DFT results

crystal & case & functional & remark & ΔE relative to on-surface B [eV] \\
\hline
atomic boron incorporated interstitially just below the Al-terminated (100) facet of NiAl & 1.5 B atoms/nm², lowest-energy site within 2.15 Å below the surface & RPBE on rescaled rev-vdW-DF2 geometries & the same calculation in rev-vdW-DF2 missed its lab check on pure metals; a host atom moved far off its site; metastable, as a structure with a displaced host atom lies lower & 1.83 \\